formula & space group & system & method & DOS within ~0.4 eV of EF [states/eV per atom] \\
\hline
Zr3Si & P42/n & using the Ta3Si cell parameters & r2SCAN+SOC & 0.761 \\